DFT results

r²SCAN+rVV10 predicts that C2H10Cl2N2 [P21/c] has a mean C Bader volume of 8.0 Å³, a mean H Bader volume of 3.8 Å³, a mean N Bader volume of 13.2 Å³ and a mean Cl Bader volume of 32.8 Å³. DFT-r2SCAN gives FrBrF₄ [Immm] a mean Fr Bader volume of 39.2 Å³, a mean Br Bader volume of 18.5 Å³ and a mean F Bader volume of 16.1 Å³. r²SCAN+rVV10 predicts that Cs₃CuCl₄ [Pmn2₁] has a mean Cs Bader volume of 38.7 Å³, a mean Cu Bader volume of 15.7 Å³ and a mean Cl Bader volume of 36.1 Å³. DFT-r2SCAN gives Mg2ZrAg [P4/mmm] a mean Mg Bader volume of 7.6 Å³, a mean Zr Bader volume of 35.4 Å³ and a mean Ag Bader volume of 30.6 Å³. DFT-r2SCAN gives Li₂BaSbH [Cmcm] a mean Li Bader volume of 3.9 Å³, a mean Ba Bader volume of 29.7 Å³, a mean Sb Bader volume of 54.1 Å³ and a mean H Bader volume of 16.6 Å³. r²SCAN+rVV10 gives C₁₁H₁₀O₂ [P2₁] a mean C Bader volume of 10.1 Å³, a mean H Bader volume of 6.1 Å³ and a mean O Bader volume of 14.8 Å³. r²SCAN+rVV10 gives CsNbS3 [P21/m] a mean Cs Bader volume of 35.6 Å³, a mean Nb Bader volume of 13.3 Å³ and a mean S Bader volume of 31.7 Å³. DFT-r2SCAN predicts that Hf₂NbCu [P4/mmm] has a mean Hf Bader volume of 16.8 Å³, a mean Nb Bader volume of 20.9 Å³ and a mean Cu Bader volume of 18.9 Å³.